hexagonal lithium tantalum oxide LiTaO2 in P6_3/mmc
functional: r2SCAN
phonon cutoff frequency: 720 cm^-1
ωLO,max at Γ: 720 cm^-1
average phonon frequency: 377 cm^-1
Debye temperature from the mean phonon frequency: 723 K
width of the widest forbidden frequency range between phonon bands: 0 cm^-1
vibrational energy at 0 K: 70.1 meV/atom

orthorhombic BiSeBr in Pnma
functional: r2SCAN+rVV10
phonon cutoff frequency: 196 cm^-1
ωLO,max at Γ: 196 cm^-1
average phonon frequency: 103 cm^-1
Debye temperature from the mean phonon frequency: 197 K
width of the widest forbidden frequency range between phonon bands: 0 cm^-1
vibrational energy at 0 K: 19.1 meV/atom

triclinic La2(HPO3)3·2H2O in P-1
functional: r2SCAN
phonon cutoff frequency: 3781 cm^-1
ωLO,max at Γ: 3781 cm^-1
average phonon frequency: 778 cm^-1
Debye temperature from the mean phonon frequency: 1492 K
width of the widest forbidden frequency range between phonon bands: 787 cm^-1
vibrational energy at 0 K: 144.6 meV/atom

tetragonal Sr2Mn2OSe2F2 in I4/mmm
functional: r2SCAN
phonon cutoff frequency: 487 cm^-1
ωLO,max at Γ: 486 cm^-1
average phonon frequency: 183 cm^-1
Debye temperature from the mean phonon frequency: 351 K
width of the widest forbidden frequency range between phonon bands: 57 cm^-1
vibrational energy at 0 K: 34.0 meV/atom

V5Ge3 in P63/mcm
functional: r2SCAN
phonon cutoff frequency: 348 cm^-1
average phonon frequency: 218 cm^-1
Debye temperature from the mean phonon frequency: 418 K
width of the widest forbidden frequency range between phonon bands: 0 cm^-1
vibrational energy at 0 K: 40.5 meV/atom
cV(298 K): 0.382 J g⁻¹ K⁻¹

Cu2BeSiTe4 in I-42m
functional: r2SCAN+rVV10
phonon cutoff frequency: 475 cm^-1
ωLO,max at Γ: 475 cm^-1
average phonon frequency: 183 cm^-1
Debye temperature from the mean phonon frequency: 351 K
width of the widest forbidden frequency range between phonon bands: 115 cm^-1
vibrational energy at 0 K: 34.1 meV/atom

K3MnCrO8 in R3m
functional: r2SCAN
phonon cutoff frequency: 1029 cm^-1
ωLO,max at Γ: 1027 cm^-1
average phonon frequency: 355 cm^-1
Debye temperature from the mean phonon frequency: 681 K
width of the widest forbidden frequency range between phonon bands: 477 cm^-1
vibrational energy at 0 K: 66.0 meV/atom

NbSe2Br2 in C2/m
functional: r2SCAN+rVV10
phonon cutoff frequency: 349 cm^-1
ωLO,max at Γ: 349 cm^-1
average phonon frequency: 159 cm^-1
Debye temperature from the mean phonon frequency: 305 K
width of the widest forbidden frequency range between phonon bands: 64 cm^-1
vibrational energy at 0 K: 29.6 meV/atom

hexagonal lanthanum magnesium aluminum selenide La3MgAlSe7 in P6_3
functional: r2SCAN+rVV10
phonon cutoff frequency: 400 cm^-1
ωLO,max at Γ: 398 cm^-1
average phonon frequency: 151 cm^-1
Debye temperature from the mean phonon frequency: 289 K
width of the widest forbidden frequency range between phonon bands: 48 cm^-1
vibrational energy at 0 K: 28.1 meV/atom

tetragonal Sr-Ag-Sn compound SrAg2Sn2 in I4/mmm
functional: r2SCAN
phonon cutoff frequency: 180 cm^-1

monoclinic Cu2HgSiTeS3 in Cm
functional: r2SCAN
phonon cutoff frequency: 497 cm^-1
ωLO,max at Γ: 497 cm^-1
average phonon frequency: 192 cm^-1
Debye temperature from the mean phonon frequency: 368 K
width of the widest forbidden frequency range between phonon bands: 84 cm^-1
vibrational energy at 0 K: 35.6 meV/atom

trigonal strontium aluminum germanide SrAl2Ge2 in P-3m1
functional: r2SCAN
remark: may be too low, without LO-TO splitting
phonon cutoff frequency: 334 cm^-1

cubic zinc beryllium selenide ZnBe3Se4 in P-43m
functional: r2SCAN
phonon cutoff frequency: 564 cm^-1
ωLO,max at Γ: 564 cm^-1
average phonon frequency: 274 cm^-1
Debye temperature from the mean phonon frequency: 526 K
width of the widest forbidden frequency range between phonon bands: 141 cm^-1
vibrational energy at 0 K: 51.0 meV/atom

tetragonal barium strontium titanium nitride BaSrTi2N4 in P4mm
functional: r2SCAN
phonon cutoff frequency: 836 cm^-1
ωLO,max at Γ: 836 cm^-1
average phonon frequency: 336 cm^-1
Debye temperature from the mean phonon frequency: 645 K
width of the widest forbidden frequency range between phonon bands: 23 cm^-1
vibrational energy at 0 K: 62.5 meV/atom

rhombohedral calcium bismuth selenide CaBi2Se4 in R-3m
functional: r2SCAN+rVV10
phonon cutoff frequency: 256 cm^-1
ωLO,max at Γ: 256 cm^-1
average phonon frequency: 117 cm^-1
Debye temperature from the mean phonon frequency: 225 K
width of the widest forbidden frequency range between phonon bands: 0 cm^-1
vibrational energy at 0 K: 21.8 meV/atom

orthorhombic molybdenum cobalt boride MoCoB in Pnma
functional: r2SCAN
phonon cutoff frequency: 630 cm^-1
average phonon frequency: 335 cm^-1
Debye temperature from the mean phonon frequency: 642 K
width of the widest forbidden frequency range between phonon bands: 148 cm^-1
vibrational energy at 0 K: 62.2 meV/atom
cV(298 K): 0.358 J g⁻¹ K⁻¹

orthorhombic scandium vanadium cobalt antimonide ScVCo2Sb2 in Pmn2_1
functional: r2SCAN
phonon cutoff frequency: 336 cm^-1
ωLO,max at Γ: 336 cm^-1
average phonon frequency: 205 cm^-1
Debye temperature from the mean phonon frequency: 393 K
width of the widest forbidden frequency range between phonon bands: 0 cm^-1
vibrational energy at 0 K: 38.1 meV/atom

triclinic barium cobalt fluoride Ba2CoF6 in P-1
functional: r2SCAN+U
phonon cutoff frequency: 511 cm^-1
ωLO,max at Γ: 509 cm^-1
average phonon frequency: 209 cm^-1
Debye temperature from the mean phonon frequency: 402 K
width of the widest forbidden frequency range between phonon bands: 0 cm^-1
vibrational energy at 0 K: 38.9 meV/atom

rhombohedral lead tin telluride PbSnTe2 in R-3m
functional: r2SCAN+rVV10
phonon cutoff frequency: 135 cm^-1
ωLO,max at Γ: 126 cm^-1
average phonon frequency: 73 cm^-1
Debye temperature from the mean phonon frequency: 140 K
width of the widest forbidden frequency range between phonon bands: 0 cm^-1
vibrational energy at 0 K: 13.5 meV/atom
lab value: Pb0.50Sn0.50Te (alloy, NaCl structure, Fm-3m): Debye temperature = 181.7 K (from elastic constants, from room-temperature elastic constants)

tetragonal potassium platinum chloride K2PtCl4 in P4/mmm
functional: r2SCAN+rVV10
phonon cutoff frequency: 330 cm^-1
average phonon frequency: 155 cm^-1
Debye temperature from the mean phonon frequency: 297 K
width of the widest forbidden frequency range between phonon bands: 93 cm^-1
vibrational energy at 0 K: 28.8 meV/atom
cV(298 K): 0.396 J g⁻¹ K⁻¹

orthorhombic magnesium zinc chromium nitride MgZn2CrN4 in Pmn2_1
functional: r2SCAN
phonon cutoff frequency: 871 cm^-1
ωLO,max at Γ: 870 cm^-1
average phonon frequency: 403 cm^-1
Debye temperature from the mean phonon frequency: 773 K
width of the widest forbidden frequency range between phonon bands: 137 cm^-1
vibrational energy at 0 K: 74.9 meV/atom

monoclinic lanthanum rhodium oxide La4RhO7 in C2/m
functional: r2SCAN
remark: may be too low, without LO-TO splitting
phonon cutoff frequency: 586 cm^-1

monoclinic lanthanum vanadium oxide La5V2O12 in C2
functional: r2SCAN+U
phonon cutoff frequency: 781 cm^-1
ωLO,max at Γ: 780 cm^-1
average phonon frequency: 313 cm^-1
Debye temperature from the mean phonon frequency: 600 K
width of the widest forbidden frequency range between phonon bands: 0 cm^-1
vibrational energy at 0 K: 58.2 meV/atom

infinite-layer LaNiO2
functional: r2SCAN+U
remark: may be too low, without LO-TO splitting
phonon cutoff frequency: 607 cm^-1